Computed values

LaYAl₂O₆ (space group #123) / LAK (remark: doubtful) / hole eff. mass (directional harmonic avg.) 0.889 m_0
ordered Mg₀.₅Zn₀.₅Te (space group #115), ε_biax = +2.4% in the (110) plane / GGA-PBE / hole eff. mass (directional harmonic avg.) 0.275 m_0 / energy relative to the unstrained structure 4.836 meV atom⁻¹ / ⟨σ∥⟩ (tension positive) 1.021 GPa
cubic BaCl2 (space group Fm-3m), +1.5% uniaxial strain along [001] / WC / hole eff. mass (directional harmonic avg.) 1.146 m_0
Na₂LiS₃ (space group #38) / RPBE / hole eff. mass (directional harmonic avg.) 0.915 m_0
MgZn₄S₃Se₂ (space group #160), ε_biax = -0.8% in the (0001) plane / vdW-DF-cx / hole eff. mass (directional harmonic avg.) 0.369 m_0 / energy relative to the unstrained structure 0.958 meV atom⁻¹ / ⟨σ∥⟩ (tension positive) -0.877 GPa
InGa₂AlSb₄ (space group #25), ε_biax = -2.4% in the (001) plane / GGA-PBEsol (remark: doubtful: the gap is so narrow that the bands may be inverted) / hole eff. mass (directional harmonic avg.) 0.045 m_0
BaSrMoWO₈ (space group #82) / BLYP (remark: doubtful) / hole eff. mass (directional harmonic avg.) 3.323 m_0
GeTe, sheet / rev-vdW-DF2 / hole eff. mass (directional harmonic avg.) 0.153 m_0
ordered In₀.₅Ga₀.₅P (space group #156) / GGA-PBEsol / hole eff. mass (directional harmonic avg.) 0.173 m_0
Li₃Bi (lithium bismuthide) (space group #194), -0.8% axial strain in the [0001] direction / GGA-PBE / hole eff. mass (directional harmonic avg.) 0.236 m_0 / energy relative to the unstrained structure 0.386 meV atom⁻¹ / σ (uniaxial, tension positive) -0.537 GPa
cubic cesium antimonide, at a pressure of 1.5 GPa / GGA-PBEsol / hole eff. mass (directional harmonic avg.) 0.558 m_0
LiAgS (space group #129) / LDA+SOC (remark: doubtful) / hole eff. mass (directional harmonic avg.) 0.926 m_0